Calculated properties

rSCAN gives Lu2CH2 (I-4m2) a directionally averaged hole effective mass (harmonic mean) of 0.487 m_e. GGA-PBEsol gives Al3 As1 P2 (P3m1) a directionally averaged hole effective mass (harmonic mean) of 0.310 m_e, a G_H of 43.64 GPa, a Hill Young's modulus E_H of 111.1 GPa, an elastic constant C11 of 148.7 GPa and an elastic constant C12 of 52.98 GPa. GGA-PBE gives Y2ScInN4 (Cm) (-2.25% uniaxial strain along [100]) a directionally averaged hole effective mass (harmonic mean) of 0.615 m_e, an E(ε) − E(0) of 6.273 meV/atom and an axial stress under uniaxial loading (tensile positive) of -6.429 GPa. GGA-PBE gives Al1 B1 Ga2 N4 (Pm) (biaxial ε_∥ = -3%, (001) plane) (remark: doubtful) a directionally averaged hole effective mass (harmonic mean) of 0.603 m_e. GGA-PBEsol predicts that RbAgO (I4/mmm) (-1.5% biaxial strain in the (100) plane) (remark: doubtful) has a directionally averaged hole effective mass (harmonic mean) of 3.577 m_e. revPBE+D3(BJ) gives O1 Sn1 (Pmn2_1) (under uniaxial strain of +2% in the [001] direction, other dimensions fixed) (remark: doubtful: it relaxed to a cell whose proportions differ from the given one's by over 8%) a directionally averaged hole effective mass (harmonic mean) of 1.083 m_e, an E(ε) − E(0) of 0.878 meV/atom and an axial stress under uniaxial loading (tensile positive) of 0.782 GPa. revPBE gives Al1 In1 O3 (R-3c) a directionally averaged hole effective mass (harmonic mean) of 1.765 m_e. r²SCAN gives Ge2SnN4 (Pm) (remark: doubtful) a directionally averaged hole effective mass (harmonic mean) of 3.327 m_e. WC predicts that Ba2 O6 Sn1 Zr1 (P4/mmm) (-0.5% axial strain in the [100] direction) has a directionally averaged hole effective mass (harmonic mean) of 1.354 m_e, an E(ε) − E(0) of 0.308 meV/atom and an axial stress under uniaxial loading (tensile positive) of -1.376 GPa. GGA-PBEsol predicts that O8 Si1 Sn1 Zn4 (C2/m) (in the Cd4SnSiO8 lattice) (remark: doubtful) has a directionally averaged hole effective mass (harmonic mean) of 1.845 m_e. r²SCAN predicts that LiAgF4 (P21/c) (+4.5% uniaxial strain along [100], other dimensions held) (remark: doubtful) has a directionally averaged hole effective mass (harmonic mean) of 5.070 m_e. GGA-PBEsol predicts that O4 Si1 Sn1 (R-3m) (remark: doubtful) has a directionally averaged hole effective mass (harmonic mean) of 2.407 m_e.